[MACE-MPA-0 (machine-learned potential)] MgRh3In2 in P-3m1, (10-10) surface, 7.7 Å film: specific surface energy = 1.63 J m⁻²
[DFT (r2SCAN)] Nb2Te3 in C2/m, (100) surface, 12.4 Å film (remark: doubtful: this method may have relaxed the cell to another structure than the given one): specific surface energy = 0.05 J m⁻²
[hybrid DFT (HSE06)] Pd₃NiSe₆ in No. 146, neutral Se vacancy defect (v_{Se}) (site 1 of 2), calculated in a cell of 30 atoms: electronic density of states near the Fermi level (within about 0.4 eV) = 0.401 states/eV per atom
[DFT (LDA)] CrIr4, (110) film, about 8 Å thick ({210} on the underlying cubic axes), with Au for the outermost Ir (remark: doubtful): workfunction = 5.34 eV